bare, distorted (100) surface of cubic TaN, surface Ta atom (bonded to 5 N, and to O of the adsorbate; 0.5 Å below the adsorbate-free surface's top heavy atom) beside reacted H2O (split into OH (on Ta) and H (on N)), surface concentration Γ = 0.65 nm⁻²; PBEsol ΔSCF on r2SCAN+rVV10 geometries (remark: its lab check passed, but had no case like this; the thin slab distorts; the surface is metastable, as it has a lower form; the slab is probably too thin, so it may be 0.4 eV off; its calibration, in a metal, may not carry over; other products may be lower); Ta 4f7/2 core-level binding energy relative to EF (calibrated against one experimental peak) 24.23 eV